Calculated properties

compound; case; theory; remark; surface formation energy (mean of both faces, relative to the crystal and free NH3 at 0 K) [J m-2]; relative energy (references: bulk monoclinic P21/c and free NH₃, 0 K) [meV per cation]; ΔE_ads per NH₃ vs. the bare slab (exothermic if negative) [eV]
unsupported (011) nanosheet comprising 8 cationic layers of m-Hf₀.₅Zr₀.₅O₂ (P21/c); Hf and Zr on alternating planes, each surface covered with 3 NH₃ per 38 Å² cell; r²SCAN on r²SCAN+rVV10 geometries; not checked against measurements; 0.33; 95.9; -1.047